We ran GGA-PBEsol on a (110)-oriented slab of SrCaPBr (approximately 9 Å thick, indexed in the unit cell of the ordered structure) and found that its ionization energy is 3.33 eV.
When the (001) surface plane of trirutile magnesium tantalate (d_slab = 13.8 Å) is calculated with HSE06@PBE, the ionization energy is 8.75 eV.
When the (100) surface plane of tetragonal SrZnNF in #129 (d_slab = 3.7 Å) is calculated with r²SCAN, the ionization energy is 3.05 eV.
When a nanosheet of rucklidgeite (PbBi2Te4) (layer count 2) is calculated with LDA, the ionization energy is 5.12 eV.